Simulation summary

1. AgSe₂Sn₂Te (I4/mmm, no. 139): r2SCAN magnetic moment per atom 0.00 μB per atom